ZrMoP in No. 62 by r2SCAN => orbital-resolved DOS at E$_F$ for Zr 4d (eV⁻¹ per Zr atom) 0.71, orbital-resolved DOS at E$_F$ for Mo 4d (eV⁻¹ per Mo atom) 1.22, orbital-resolved DOS at E$_F$ for P 3p (eV⁻¹ per P atom) 0.13
Pd$_4$SnB in No. 36 by r2SCAN => orbital-resolved DOS at E$_F$ for Pd 4d (eV⁻¹ per Pd atom) 0.24, orbital-resolved DOS at E$_F$ for Sn 5s (eV⁻¹ per Sn atom) 0.098, orbital-resolved DOS at E$_F$ for Sn 5p (eV⁻¹ per Sn atom) 0.47, orbital-resolved DOS at E$_F$ for B 2p (eV⁻¹ per B atom) 0.29
Y$_5$Ge$_4$ in No. 64 by r2SCAN => orbital-resolved DOS at E$_F$ for Y 4d (eV⁻¹ per Y atom) 0.51, orbital-resolved DOS at E$_F$ for Ge 4s (eV⁻¹ per Ge atom) 0.018, orbital-resolved DOS at E$_F$ for Ge 4p (eV⁻¹ per Ge atom) 0.27
TaV$_5$Ga$_6$ in No. 10 by r2SCAN => orbital-resolved DOS at E$_F$ for Ta 5d (eV⁻¹ per Ta atom) 0.44, orbital-resolved DOS at E$_F$ for V 3d (eV⁻¹ per V atom) 0.82, orbital-resolved DOS at E$_F$ for Ga 4s (eV⁻¹ per Ga atom) 0.028, orbital-resolved DOS at E$_F$ for Ga 4p (eV⁻¹ per Ga atom) 0.13
Sc4PdPt5 in C2/m by r2SCAN => orbital-resolved DOS at E$_F$ for Sc 3d (eV⁻¹ per Sc atom) 0.63, orbital-resolved DOS at E$_F$ for Pd 4d (eV⁻¹ per Pd atom) 0.27, orbital-resolved DOS at E$_F$ for Pt 5d (eV⁻¹ per Pt atom) 0.16
NiPt6Ge in Fmmm by r2SCAN => orbital-resolved DOS at E$_F$ for Ni 3d (eV⁻¹ per Ni atom) 0.86, orbital-resolved DOS at E$_F$ for Pt 5d (eV⁻¹ per Pt atom) 0.72, orbital-resolved DOS at E$_F$ for Ge 4s (eV⁻¹ per Ge atom) 0.078, orbital-resolved DOS at E$_F$ for Ge 4p (eV⁻¹ per Ge atom) 0.16
Pd3Zn2 in P4/mmm by r2SCAN => orbital-resolved DOS at E$_F$ for Pd 4d (eV⁻¹ per Pd atom) 0.25, orbital-resolved DOS at E$_F$ for Zn 3d (eV⁻¹ per Zn atom) 0.006
VNi$_5$Pt$_2$ in No. 55 by r2SCAN => orbital-resolved DOS at E$_F$ for V 3d (eV⁻¹ per V atom) 1.19, orbital-resolved DOS at E$_F$ for Ni 3d (eV⁻¹ per Ni atom) 1.36, orbital-resolved DOS at E$_F$ for Pt 5d (eV⁻¹ per Pt atom) 0.48
FeCo$_3$Ir$_4$ in No. 139 by r2SCAN => orbital-resolved DOS at E$_F$ for Fe 3d (eV⁻¹ per Fe atom) 0.49, orbital-resolved DOS at E$_F$ for Co 3d (eV⁻¹ per Co atom) 0.97, orbital-resolved DOS at E$_F$ for Ir 5d (eV⁻¹ per Ir atom) 0.89
Ca$_2$InSbAs in No. 11 by r²SCAN+rVV10 => orbital-resolved DOS at E$_F$ for As 4p (eV⁻¹ per As atom) 0.027
In$_5$Sn in No. 12 by r2SCAN => orbital-resolved DOS at E$_F$ for In 5s (eV⁻¹ per In atom) 0.085, orbital-resolved DOS at E$_F$ for In 5p (eV⁻¹ per In atom) 0.34, orbital-resolved DOS at E$_F$ for Sn 5s (eV⁻¹ per Sn atom) 0.064, orbital-resolved DOS at E$_F$ for Sn 5p (eV⁻¹ per Sn atom) 0.43
Ba$_3$CuFe$_2$O$_9$ in No. 12 by r²SCAN+U => orbital-resolved DOS at E$_F$ for Ba 5d (eV⁻¹ per Ba atom) 0.021, orbital-resolved DOS at E$_F$ for Cu 3d (eV⁻¹ per Cu atom) 0.10, orbital-resolved DOS at E$_F$ for Fe 3d (eV⁻¹ per Fe atom) 0.084, orbital-resolved DOS at E$_F$ for O 2p (eV⁻¹ per O atom) 0.49
CaRhIrP$_2$ in No. 12 by r2SCAN => orbital-resolved DOS at E$_F$ for Ca 3d (eV⁻¹ per Ca atom) 0.28, orbital-resolved DOS at E$_F$ for Rh 4d (eV⁻¹ per Rh atom) 0.46, orbital-resolved DOS at E$_F$ for Ir 5d (eV⁻¹ per Ir atom) 0.36, orbital-resolved DOS at E$_F$ for P 3p (eV⁻¹ per P atom) 0.28
Y2Ag5 in Ibam by r2SCAN => orbital-resolved DOS at E$_F$ for Y 4d (eV⁻¹ per Y atom) 1.34, orbital-resolved DOS at E$_F$ for Ag 4d (eV⁻¹ per Ag atom) 0.052
HfPt$_9$In$_2$ in No. 123 by r2SCAN => orbital-resolved DOS at E$_F$ for Hf 5d (eV⁻¹ per Hf atom) 0.16, orbital-resolved DOS at E$_F$ for Pt 5d (eV⁻¹ per Pt atom) 0.68, orbital-resolved DOS at E$_F$ for In 5s (eV⁻¹ per In atom) 0.056, orbital-resolved DOS at E$_F$ for In 5p (eV⁻¹ per In atom) 0.056
NbMo$_2$Te$_4$Se$_2$ in No. 160 by r²SCAN+rVV10 => orbital-resolved DOS at E$_F$ for Nb 4d (eV⁻¹ per Nb atom) 0.81, orbital-resolved DOS at E$_F$ for Mo 4d (eV⁻¹ per Mo atom) 0.41, orbital-resolved DOS at E$_F$ for Te 5s (eV⁻¹ per Te atom) 0.008, orbital-resolved DOS at E$_F$ for Te 5p (eV⁻¹ per Te atom) 0.091, orbital-resolved DOS at E$_F$ for Se 4p (eV⁻¹ per Se atom) 0.12
YAg$_3$F$_7$ in No. 8 by r2SCAN => orbital-resolved DOS at E$_F$ for Ag 4d (eV⁻¹ per Ag atom) 1.17, orbital-resolved DOS at E$_F$ for Y 4d (eV⁻¹ per Y atom) 0.024, orbital-resolved DOS at E$_F$ for F 2p (eV⁻¹ per F atom) 0.21
ScPdGa$_2$ in No. 62 by r2SCAN => orbital-resolved DOS at E$_F$ for Sc 3d (eV⁻¹ per Sc atom) 0.59, orbital-resolved DOS at E$_F$ for Pd 4d (eV⁻¹ per Pd atom) 0.17, orbital-resolved DOS at E$_F$ for Ga 4s (eV⁻¹ per Ga atom) 0.021, orbital-resolved DOS at E$_F$ for Ga 4p (eV⁻¹ per Ga atom) 0.27
HfPd8Zn2 in C2/m by r2SCAN => orbital-resolved DOS at E$_F$ for Hf 5d (eV⁻¹ per Hf atom) 0.76, orbital-resolved DOS at E$_F$ for Pd 4d (eV⁻¹ per Pd atom) 0.33, orbital-resolved DOS at E$_F$ for Zn 3d (eV⁻¹ per Zn atom) 0.010
Mn2F5 in C2/c by r²SCAN+U => orbital-resolved DOS at E$_F$ for Mn 3d (eV⁻¹ per Mn atom) 0.22, orbital-resolved DOS at E$_F$ for F 2p (eV⁻¹ per F atom) 0.044
BaLaAu$_2$ in No. 11 by r2SCAN => orbital-resolved DOS at E$_F$ for Ba 5d (eV⁻¹ per Ba atom) 0.96, orbital-resolved DOS at E$_F$ for La 5d (eV⁻¹ per La atom) 1.42, orbital-resolved DOS at E$_F$ for La 4f (eV⁻¹ per La atom) 0.15, orbital-resolved DOS at E$_F$ for Au 5d (eV⁻¹ per Au atom) 0.052
CaMgIn$_3$ in No. 119 by r2SCAN => orbital-resolved DOS at E$_F$ for Ca 3d (eV⁻¹ per Ca atom) 0.22, orbital-resolved DOS at E$_F$ for In 5s (eV⁻¹ per In atom) 0.040, orbital-resolved DOS at E$_F$ for In 5p (eV⁻¹ per In atom) 0.22
Zr2Ru in P4/mmm by r2SCAN => orbital-resolved DOS at E$_F$ for Zr 4d (eV⁻¹ per Zr atom) 0.57, orbital-resolved DOS at E$_F$ for Ru 4d (eV⁻¹ per Ru atom) 0.27
Ag$_4$SnTe$_5$ in No. 87 by r²SCAN+rVV10 => orbital-resolved DOS at E$_F$ for Ag 4d (eV⁻¹ per Ag atom) 0.17, orbital-resolved DOS at E$_F$ for Sn 5s (eV⁻¹ per Sn atom) 0.15, orbital-resolved DOS at E$_F$ for Sn 5p (eV⁻¹ per Sn atom) 0.16, orbital-resolved DOS at E$_F$ for Te 5s (eV⁻¹ per Te atom) 0.016, orbital-resolved DOS at E$_F$ for Te 5p (eV⁻¹ per Te atom) 0.75
MnZn in No. 129 by r2SCAN => orbital-resolved DOS at E$_F$ for Mn 3d (eV⁻¹ per Mn atom) 0.46, orbital-resolved DOS at E$_F$ for Zn 3d (eV⁻¹ per Zn atom) 0.008
Zr2InAl2 in P4/mbm by r2SCAN => orbital-resolved DOS at E$_F$ for Zr 4d (eV⁻¹ per Zr atom) 0.73, orbital-resolved DOS at E$_F$ for In 5s (eV⁻¹ per In atom) 0.028, orbital-resolved DOS at E$_F$ for In 5p (eV⁻¹ per In atom) 0.13, orbital-resolved DOS at E$_F$ for Al 3p (eV⁻¹ per Al atom) 0.14
ordered Ba0.5Sr0.5RhSn in No. 99 by r2SCAN => orbital-resolved DOS at E$_F$ for Ba 5d (eV⁻¹ per Ba atom) 0.90, orbital-resolved DOS at E$_F$ for Sr 4d (eV⁻¹ per Sr atom) 0.77, orbital-resolved DOS at E$_F$ for Rh 4d (eV⁻¹ per Rh atom) 0.99, orbital-resolved DOS at E$_F$ for Sn 5s (eV⁻¹ per Sn atom) 0.023, orbital-resolved DOS at E$_F$ for Sn 5p (eV⁻¹ per Sn atom) 0.64
FeRhPt$_{14}$ in No. 38 by r2SCAN => orbital-resolved DOS at E$_F$ for Fe 3d (eV⁻¹ per Fe atom) 0.38, orbital-resolved DOS at E$_F$ for Rh 4d (eV⁻¹ per Rh atom) 1.39, orbital-resolved DOS at E$_F$ for Pt 5d (eV⁻¹ per Pt atom) 1.19
Hf$_3$ZrC$_2$Sb$_2$ in No. 156 by r2SCAN => orbital-resolved DOS at E$_F$ for Hf 5d (eV⁻¹ per Hf atom) 0.50, orbital-resolved DOS at E$_F$ for Zr 4d (eV⁻¹ per Zr atom) 0.57, orbital-resolved DOS at E$_F$ for C 2p (eV⁻¹ per C atom) 0.093, orbital-resolved DOS at E$_F$ for Sb 5s (eV⁻¹ per Sb atom) 0.024, orbital-resolved DOS at E$_F$ for Sb 5p (eV⁻¹ per Sb atom) 0.56
Ca$_2$NiZn$_3$Ge$_4$ in No. 115 by r2SCAN => orbital-resolved DOS at E$_F$ for Ca 3d (eV⁻¹ per Ca atom) 0.27, orbital-resolved DOS at E$_F$ for Ni 3d (eV⁻¹ per Ni atom) 0.94, orbital-resolved DOS at E$_F$ for Zn 3d (eV⁻¹ per Zn atom) 0.016, orbital-resolved DOS at E$_F$ for Ge 4s (eV⁻¹ per Ge atom) 0.051, orbital-resolved DOS at E$_F$ for Ge 4p (eV⁻¹ per Ge atom) 0.42
Pd$_{13}$As$_2$ in No. 2 by r2SCAN => orbital-resolved DOS at E$_F$ for Pd 4d (eV⁻¹ per Pd atom) 0.54, orbital-resolved DOS at E$_F$ for As 4s (eV⁻¹ per As atom) 0.11, orbital-resolved DOS at E$_F$ for As 4p (eV⁻¹ per As atom) 0.34
Sr$_3$Pt$_7$Si$_2$ in No. 166 by r2SCAN => orbital-resolved DOS at E$_F$ for Sr 4d (eV⁻¹ per Sr atom) 0.26, orbital-resolved DOS at E$_F$ for Pt 5d (eV⁻¹ per Pt atom) 0.21, orbital-resolved DOS at E$_F$ for Si 3p (eV⁻¹ per Si atom) 0.30